DFT (LDA) predicts that Pb2SnTiO6 (P4/mmm) has a theoretical minimum direct band gap of 1.788 eV.
DFT-PBEsol gives ZnCdSi (Fmmm) (in the CuCdSi lattice) a DOS near E<sub>F</sub> (about ±0.2 eV) of 0.405 states/eV per atom.